Calculated properties

Within HISS+SOC, an atomically thin sheet of ZrOTe (#129) (thickness of 2 layers) is found to have a calculated energy gap of 1.39 eV.

The (100) facet of AuSbS2 (#2) (slab thickness = 10.7 Å) was studied in HSE12, where its calculated energy gap equals 2.42 eV.

CsCuCdS2 (#67) was studied in DFT-HSE06, where its calculated energy gap equals 3.11 eV.

Within DFT-HSE06, Zr2TiO6 (#136) is found to have a calculated energy gap of 4.24 eV.

Within WC, the (010) facet of MgPb2SnSe4 (#12) (slab thickness = 8.3 Å) is found to have a calculated energy gap of 1.22 eV.

Within HSE12s, a thin film exposing the (110) face of Ru4CuAl5 (around 9 Å thick, {310} surface in the parent cubic setting, substitutional Pt on the outermost Ru sites) is found to have a calculated energy gap of 0.00 eV.

Within optB88-vdW, the (110) surface of Ba3Ca (P4/mmm) (16.9 Å film) is found to have a calculated energy gap of 0.00 eV.

In the lab, bulk V2O5 (Pmmn) shows a band gap of 2.2 eV. An atomically thin sheet of V2O5 (#12) (1-layer slab) was studied in HSE06+D3, where its calculated energy gap equals 3.66 eV.

Within DFT-HSE06, the (110) surface of WCo5Al4 (P4/mmm) (7.8 Å film) is found to have a calculated energy gap of 0.00 eV.

The (11-20) facet of NaF3 (#166) (slab thickness = 3.7 Å) was studied in DFT-HSE06, where its calculated energy gap equals 4.83 eV.

Within DFT-HSE06, CoC4N2H4Cl2 (#65) is found to have a calculated energy gap of 2.82 eV.

Within HISS+SOC, Cu4C4N4Se3S (#160) is found to have a calculated energy gap of 3.61 eV.